First-principles data

In as a dilute alloying solute in tetragonal Hf$_{3}$Si$_{2}$ [P4/mbm, No. 127] was studied in r²SCAN, where its ΔH$_{sol}$(In on Si site) equals 0.93 eV, its ΔH$_{sol}$(In on Si site) at saturation equals 1.08 eV, its ΔV per In-for-Si substitution equals 10.2 Å³ and its In_Si–vacancy binding energy equals 0.32 eV.